am-InGaZnO₄ with a surface OH concentration of 6.9 per nm², surface O atom (bonded to Ga, and to Mo of the adsorbate; 1.3 Å below the adsorbate-free surface's top heavy atom; one of 2 alike) beside the adsorbed product of the step O-H* + O-MoF5* → (O)2MoF4* + HF (earlier: MoF6 binds at O-H and loses F as HF), adsorbed at a surface density of 0.86 × 10¹⁴ per cm² by r2SCAN ΔSCF on r2SCAN+rVV10 geometries (remark: its lab check passed, but had no case like this; one small patch, and a learned potential made the glass; the surface is metastable, as it has a lower form; the product may have lower forms) -> O 1s XPS shift due to initial-state effects, measured from the substrate's own peak 1.67 eV
hydroxylated hexagonal La₂O₃(0001) surface at a coverage of 10.0 OH nm⁻², O atom (bonded to C, and to 2 La of the surface) of intact adsorbed acetic acid, adsorbed at a surface density of 0.83 × 10¹⁴ per cm² by r2SCAN ΔSCF on r2SCAN+rVV10 geometries (remark: its lab check passed, but had no case like this; one of several forms of this termination; the surface is metastable, as it has a lower form; the substrate's O line converged slowly; at best metastable, as a reacted form is lower; a bond of the surface opens) -> O 1s XPS shift due to initial-state effects, measured from the substrate's own peak 0.84 eV
amorphous HfO₂ film on amorphous In₂O₃, O atom (bonded to 1 N at 1.31 Å and 2 In at 2.26 to 2.34 Å; bonded to the added N; 1.7 Å into the amorphous In2O3 from the interface) at an O vacancy with 2 N in place of 2 O beside it (charge +5; spin moment 1 μB; 0.7 Å into the amorphous In2O3 from the interface) in a stack by PBEsol ΔSCF on HSE06 geometries (remark: atoms' shifts narrowly missed their lab check; one small model of the interface; includes a wider rearrangement of the stack; an unsure alignment; atoms move off their sites; the defect has rebonded away from its first site) -> O 1s chemical shift due to initial-state effects, relative to the same atom in the defect-free system 1.35 eV, screening part of the defect-induced O 1s core-level shift (same atom, with vs. without the defect) 0.46 eV
α-cristobalite SiO₂(101) surface with 4.9 single silanol groups per nm², surface O atom (bonded to Si, and to Fe of the adsorbate; 0.3 Å below the adsorbate-free surface's top heavy atom) beside the adsorbed product of the step O-Fe(C5H5)* + H2O → O-Fe(OH)* + CpH (earlier: FeCp2 binds at O-H and loses Cp as CpH), adsorbed at a surface density of 0.61 × 10¹⁴ per cm² by r2SCAN ΔSCF on r2SCAN+rVV10 geometries (remark: its lab check passed, but had no case like this; the product may have lower forms) -> O 1s XPS shift due to initial-state effects, measured from the substrate's own peak -1.21 eV
amorphous ZrO₂ film on amorphous SiO₂, O atom (bonded to 3 Zr at 1.96 to 2.18 Å; 3.3 Å from the defect's centre; 1.5 Å into the amorphous ZrO2 from the interface) at an O vacancy (charge +1; spin moment 1 μB; 2.8 Å into the amorphous ZrO2 from the interface) in a stack by PBEsol ΔSCF on HSE06 geometries (remark: atoms' shifts narrowly missed their lab check; one small model of the interface; includes a wider rearrangement of the stack; atoms move off their sites) -> oxygen 1s chemical shift excluding final-state screening, referred to the average photoemission line inside the amorphous ZrO₂ film without the defect 0.07 eV, ΔBE(O 1s), final-state component, w.r.t. avg. BE inside defect-free a-ZrO₂ 0.12 eV
bare Pt(111) slab, O atom (in C12H9Co2O6; bonded to C; O-C 1.14 Å; one of 2 alike) of reacted dicobalt hexacarbonyl tert-butylacetylene (split into C12H9Co2O6 (on Pt) and H (on Pt)), adsorbed at a surface density of 0.94 × 10¹⁴ per cm² by r2SCAN ΔSCF on r2SCAN+rVV10 geometries (remark: not checked against measurements; other products may be lower) -> initial-state part of the O 1s shift (relative to O bonded to C in gaseous CCTBA, after adding the adsorbate-free surface's work function) 0.72 eV
SiO₂ on 4H-SiC(0001) and (000-1), O atom (bonded to 2 Si at 1.63 to 1.66 Å with an angle of 164°; 3.5 Å from the defect's centre; 1.0 Å into the amorphous SiO2 from the interface at the Si face (0001) of 4H-SiC) at an O vacancy with added F (charge 0; spin moment 1 μB; 1.0 Å into the amorphous SiO2 from the interface at the Si face (0001) of 4H-SiC) in a stack by PBEsol ΔSCF on HSE06 geometries (remark: atoms' shifts narrowly missed their lab check; one small model of the interface) -> O 1s chemical shift due to initial-state effects, relative to the same atom in the defect-free system 0.08 eV, screening part of the defect-induced O 1s core-level shift (same atom, with vs. without the defect) -0.04 eV
HfZrO4 (Pc), La on Zr's site next to Sc on Hf's site, polar orthorhombic phase, Hf and Zr in alternate (001) planes, charge 0, atom: O with 1 O at 1.49 Å, 1 Sc at 2.14 Å, 1 Zr at 2.15 Å and 1 La at 2.55 Å, 2.1 Å from the defect by r2SCAN ΔSCF (remark: such values missed their lab check) -> initial-state component of the oxygen 1s XPS chemical shift, referenced to the same crystallographic site in the defect-free host 2.96 eV
HfSiO₄ (I4₁/amd), vacancy–Ti complex (VHf–TiHf), charge -2, atom: O with 1 O at 1.49 Å and 1 Si at 1.70 Å, 1.8 Å from the defect by r2SCAN ΔSCF (remark: such values missed their lab check) -> initial-state O 1s binding-energy shift with respect to the pristine crystal 1.47 eV
fluorinated bixbyite Y2O3(111), with 3.1 bridging F per nm², O atom (in ClMoO2; bonded to Mo) of reacted MoO2Cl2 (split into ClMoO2 (on O and Y) and Cl (on Y)), coverage 0.52 per nm² by r2SCAN ΔSCF on r2SCAN+rVV10 geometries (remark: its lab check passed, but had no case like this; other products may be lower) -> O 1s XPS shift due to initial-state effects, measured from the substrate's own peak 2.40 eV